formula, case, theory, remark, projection of the CBM state onto Cl [%], minority-minus-majority spin splitting of the conduction band minimum (CBM) [eV]
2H-MoSe₂ (space group P63/mmc) with Cl replacing 1% of the Se atoms (3.2×10²⁰ cm⁻³), "bulk layered crystal, periodic array of neutral dopants, at the undoped r2SCAN+rVV10 lattice, site symmetry 3m, no spin-orbit coupling", LAK on r2SCAN+rVV10 geometries, "not checked against measurements; another form is close in energy, and other methods may prefer it; its carriers are neither clearly free nor bound", 1.3, 0.034